Simulation summary

crystal, symmetry, system, method, remark, surface energy σ [J/m2]
orthorhombic TiGe (001) surface, #63, 16.5 Å film, vdW-DF2, doubtful: it includes the strain energy of another functional's geometry, 0.9
hexagonal Zr₃PtNi₂Zn₃ (101̄0) surface, #189, 6.0 Å film, HSE06, doubtful: it includes the strain energy of another functional's geometry, 2.2
BaCF, C2/m, "(010) surface, 6.5 Å film", PBEsol+D3, doubtful: it includes the strain energy of another functional's geometry, 0.7
Sr3SiO, Pnma, "(001) surface, 10.6 Å film", SevenNet-0 (machine-learned potential), doubtful, 0.3
tetragonal NaBaAgSnSe₄ (100) surface, #82, 7.4 Å film, r2SCAN, -, 0.3
hexagonal ScPdSi (112̄0) surface, #187, 10.6 Å film, r2SCAN-L, doubtful: it includes the strain energy of another functional's geometry, 1.5
hexagonal Y₂AsSb (112̄0) surface, #194, 6.2 Å film, PET-MAD-S 1.6 (machine-learned potential), -, 1.2
orthorhombic BaHfSe₃ (001) surface, #63, 5.2 Å film, HSE06, -, 0.3